CH2C(C)C_ads on ruthenium (10-15)
functional: r2SCAN+rVV10//rev-vdW-DF2
remark: the same calculation in rev-vdW-DF2 missed its lab check
E_f (vs. CH4(g), H2(g)): 4.24 eV

Ta2N in P-31m, No. 162, interstitial O (O_i) diffusion, along the fastest axis, which lies in the (001) plane, O2 pressure of 1 bar, dilute-solution approximation, ignoring compound phases
functional: r2SCAN + harmonic transition-state theory
remark: not checked against measurements; beyond the dilute limit, so only a formal value
log₁₀ of the permeability Φ (atoms m⁻¹ s⁻¹) at 100 °C: 24.1
log₁₀ of the permeability Φ (atoms m⁻¹ s⁻¹) at 400 °C: 21.1
log₁₀ of the permeability Φ (atoms m⁻¹ s⁻¹) at 800 °C: 19.7

4H-SiC, pair made of interstitial H and interstitial O, 4H polytype, charge -1, Cs symmetry, local vibrational mode: the highest of 4, mainly a stretch of Si-H
functional: DFT (r2SCAN)
remark: the structure may be metastable in r2SCAN
harmonic frequency shift on replacing the defect's hydrogen with deuterium: -606.6 cm-1
harmonic isotopic frequency ratio ω_H/ωD (D substituted for the H atom of the defect): 1.396

InGaZnO4 in P2/m, No. 10, pair made of Al substituting for Ga and interstitial O, Ga and Zn ordered in rows, charge +1, spin 1/2, about Cs symmetry, nucleus: In with 6 O at 2.16 to 2.24 Å, 4.62 Å from the atom with the most spin
functional: hybrid DFT (HSE06)
remark: the isotropic part lacks core polarization
¹¹⁵In HFC tensor principal value closest to zero: -10.3 MHz
indium-115 hyperfine tensor eigenvalue with the second-largest absolute value: -10.7 MHz
A(¹¹⁵In) principal value (largest in magnitude): -11.0 MHz

β-Si3N4, Sn substituting for Si, -1 charge state, S = 1/2, symmetry close to Cs
functional: DD-PBE0 on HSE06 geometries
remark: this charge is never the stable one
spin population summed over all N atoms: 0.54 electrons
spin population summed over all Si atoms: 0.05 electrons
spin population summed over all Sn atoms: 0.41 electrons

B-Nb2O5 in C2/c, No. 15, Cr substituting for Nb
functional: hybrid DFT (HSE06)
dNN(Cr–O) at q = -2: 1.91 Å
off-center displacement of Cr (charge state -2): 0.19 Å

ZrSi2-type LuGe2
functional: hybrid DFT (HSE06)
remark: not checked against measurements
product of bulk resistivity and electron mean free path for current along a, with constant mean free path: 12.2 ×10⁻¹⁶ Ω m²
(ρ₀λ)_b, constant mean free path: 22.8 ×10⁻¹⁶ Ω m²
resistivity–mean free path product for transport along c, constant-λ approximation: 9.42 ×10⁻¹⁶ Ω m²
direction-averaged ρ₀λ product (constant mean free path approximation): 12.9 ×10⁻¹⁶ Ω m²

amorphous Si2N2O slab bearing 1.7 NH2, 3.4 OH and 3.4 NH per square nanometer of surface, band of the N-H stretch of hydrogen-bonded NH bonded to two Si (the lower in wavenumber of 2 such; one mode per cell), A_cell = 1.2 nm²
functional: DFT-PBEsol
remark: not checked against measurements; one small patch, and a learned potential made the glass; rough, from few k-points
IIR per cell (in-plane, x + y): 890 km/mol

the gas-phase dissociative electron attachment e⁻ + MoCp2 → MoCp + Cp⁻
functional: ωB97M-V//ωB97X-D3(BJ)
remark: not checked against measurements
reaction threshold energy from thermochemistry at 0 K: 3.65 eV

amorphous InZnO_x (In/Zn = 1/3), O atom (bonded to 3 In and 1 Zn; 3.10 Å from the defect) at an O vacancy holding two H (charge +2; as one H on metal and a hydroxyl; the missing O was bonded to 1 In and 3 Zn; nearest metals Zn at 1.9 Å, Zn at 1.9 Å, In at 2.4 Å, Zn at 2.5 Å and Zn at 3.0 Å)
functional: LAK on r2SCAN geometries
remark: such values missed their lab check; a learned potential made the glass
C_Q(¹⁷O): -2.14 MHz

gaseous Sb(OMe)3, name: trimethoxoantimony
functional: binary-encounter-Bethe (BEB) theory on Hartree-Fock orbitals with an ωB97M-V threshold
remark: not checked against measurements
electron collisional ionisation rate coefficient in a Maxwellian plasma with kT_e = 2 eV: 2.5e-16 m³/s
electron collisional ionisation rate coefficient in a Maxwellian plasma with kT_e = 3 eV: 2.3e-15 m³/s
electron collisional ionisation rate coefficient in a Maxwellian plasma with kT_e = 5 eV: 1.7e-14 m³/s
electron collisional ionisation rate coefficient in a Maxwellian plasma with kT_e = 10 eV: 9.8e-14 m³/s

formation of SiH3(NH2) and SiF3(NH2) from HF and SiF2(NH2)(NHSiH3) in aqueous solution, 1 M in pure H2O, no dissociation, no explicit solvent waters
functional: r2SCAN-D4/SMD//B3LYP-D4
remark: checked against only a few measurements; the continuum hydrates HF too weakly
reaction Gibbs energy ΔrG at 25 °C: -63.6 kJ/mol

TaC(100)-supported Mo_5 cluster (bare support), lowest total energy among the structures sampled, no cluster-surface reaction
functional: DFT-PBEsol
remark: the same calculation in r2SCAN+rVV10 missed its lab check
energy gain per atom on clustering of isolated adatoms (positive if clustering is favorable): 1.76 eV
energy cost of splitting off one atom as an isolated adatom: 1.47 eV
excess energy per atom relative to the bulk metal: 1.37 eV
cluster binding energy per atom with respect to atoms in vacuum (> 0 if bound): 5.75 eV
E_frag (3 + 2 atoms, fragments adsorbed): 2.40 eV

polar o-phase (Pca21) ZrO2 (001) film with 6 layers of metal ions and vacuum on both sides, P along c, adsorption of 1 NH2⁻ on the P+ surface and 1 H⁺ on the P− surface per 27 Å²
functional: r2SCAN+rVV10
remark: not checked against measurements
mean cation q_Bader (cation layer 1 from the +P face): 2.62 e
mean cation q_Bader (cation layer 2 from the +P face): 2.68 e
mean cation q_Bader (cation layer 3 from the +P face): 2.68 e
mean cation q_Bader (cation layer 4 from the +P face): 2.68 e
mean cation q_Bader (cation layer 5 from the +P face): 2.68 e
mean cation q_Bader (cation layer 6 from the +P face): 2.63 e

CH3NCHC(CH2)OH* -> CH3NCHC(CH2)O* + H* on δ-Ni2Si(100) with Ni termination, in the b < a < c setting
functional: harmonic transition-state theory on r2SCAN+rVV10//rev-vdW-DF2
remark: the same calculation in rev-vdW-DF2 missed its lab check on barriers
base-10 logarithm of the forward reaction rate constant in s⁻¹ at 200 °C: 3.9
base-10 logarithm of the forward reaction rate constant in s⁻¹ at 300 °C: 5.4
base-10 logarithm of the forward reaction rate constant in s⁻¹ at 400 °C: 6.4
log10(k_rev/s⁻¹) at 300 °C, per site at unit coverages: 1.6
log10 γ at 300 °C, γ = reaction probability per gas-surface collision: 0.0

gas-phase dissociative electron attachment e⁻ + AlMe2(GeH3) → AlMe2 + GeH3⁻
functional: PBE0-D3(BJ)//ωB97X-D3(BJ)
remark: not checked against measurements
reaction threshold energy from thermochemistry at 0 K: 1.33 eV